First-principles data

- Sn2SiGeSe8 [P-1, #2]: PBEsol cell volume per atom 24.4 Å^3/atom